Calculated properties

| crystal | case | theory | remark | result |
|---|---|---|---|---|
| unsupported 6-cation-layer (010) slab cleaved from ferroelectric o-Hf0.5Zr0.5O2 (Pca21) | polar c axis, alternating Hf and Zr planes, under +3% biaxial strain, clean surfaces | PBEsol on r2SCAN+rVV10 geometries | not checked against measurements | surface energy (mean of both faces, relative to the equally strained crystal) 1.64 J/m²; energy relative to the bulk monoclinic (P21/c) phase without strain 609.9 meV per cation; energy of the equally strained crystal that it was cut from relative to the bulk monoclinic (P21/c) phase without strain 127.9 meV per cation; magnitude of the difference between its faces' vacuum levels 0.00 eV |
| unsupported 8-cation-layer (101) slab cleaved from ferroelectric o-ZrO2 (Pca21) | polarization along c, 1 NH2⁻ adsorbed on the positive surface and 1 H⁺ on the negative surface per 37 Å² cell | PBEsol on r2SCAN+rVV10 geometries | not checked against measurements | surface energy (mean of both faces, relative to the crystal and free NH3 at 0 K) 1.28 J/m²; energy relative to the bulk monoclinic (P21/c) phase and free NH3 at 0 K 424.1 meV per cation; energy of the crystal that it was cut from relative to the bulk monoclinic (P21/c) phase 52.3 meV per cation; energy change from the bare film (per pair of charges put on the faces, taking up NH3, negative if favorable) -2.307 eV |